First-principles data

I₆NaRbTe (P312) was studied in rSCAN (remark: doubtful: it includes the strain energy of another functional's geometry), where its E_form equals -0.9 eV per atom.